Simulation summary

When the reaction CH2CHCH* → CHCHCH* + H* on Ir(100) is calculated with harmonic transition-state theory on r2SCAN+rVV10//rev-vdW-DF2 (remark: the same calculation in rev-vdW-DF2 missed its lab check on barriers), the log₁₀ of the forward rate constant kf (s⁻¹) at 200 °C is 13.0, the log₁₀ of the forward rate constant kf (s⁻¹) at 300 °C is 13.0, the log₁₀ of the forward rate constant kf (s⁻¹) at 400 °C is 13.0 and the log10 of the reverse reaction rate per site in s⁻¹ at unit coverages and 300 °C is 6.8.
When the reaction Ru(CH2CHCHCH2)(CO)3* → Ru(CH2CHCHCH)(CO)3* + H* on Ru(0001) precovered with 1.9 CH2CHCHCH2 per nm² (1.59 nm² cell) is calculated with harmonic transition-state theory on r2SCAN+rVV10//rev-vdW-DF2 (remark: the same calculation in rev-vdW-DF2 missed its lab check on clean surfaces' barriers; a ligand is bound by another atom than usual; may be too fast, as any rise to the separated fragments isn't counted), the log₁₀ of the forward rate constant kf (s⁻¹) at 200 °C is 11.2, the log₁₀ of the forward rate constant kf (s⁻¹) at 300 °C is 11.5 and the log₁₀ of the forward rate constant kf (s⁻¹) at 400 °C is 11.8.